Formula  Functional  Remark  Through-plane migration barrier across the sheet from the landing site [eV]
one Cr atom on free-standing monolayer h-BN with a single B vacancy whose 3 rim atoms are replaced by O  RPBE on r²SCAN+rVV10 geometries  not checked against measurements; assumes that the spin changes freely  2.32